Calculated properties

transition-state theory on HSE06-D3(BJ)//r²SCAN+rVV10 run on a-SiO2 (4.1 OH/nm²), reaction [C5H7O2]* + MoF6 → F* + [C5H7O2]MoF5* at a full inhibitor layer of acetylacetone (enol) (bound by Hacac → C5H7O2* + H*; 0.7 per nm²), in-plane cell area 1.45 nm², pressure of the gas 10 Pa (remark: not checked against measurements; an unconfirmed saddle; one patch of a glass that a learned potential made; the slab has a lower form; with estimated vibrations) finished: log k (base 10, k in s⁻¹) for the surface reaction from the adsorbed state at 400 °C = 3.3
transition-state theory on rev-vdW-DF2//r²SCAN+rVV10 run on a-Si3N4 surface bearing 4.3 NH2 groups and 4.3 NH groups per nm², reaction N-H* + WCl5 → N-WCl4* + HCl at a full inhibitor layer of acetylacetone (enol) (bound by Hacac + NH2* → C5H7O2* + NH3; 3.4 per nm²), in-plane cell area 1.16 nm², pressure of the gas 10 Pa (remark: not checked against measurements; a structure isn't fully relaxed; from a constrained structure, not a true saddle; its edge-sharing tetrahedra may be unusually reactive; one patch of a glass that a learned potential made; other bonds change too; the slab has a lower form; with estimated vibrations) finished: log k (base 10, k in s⁻¹) for the surface reaction from the adsorbed state at 400 °C = -20.3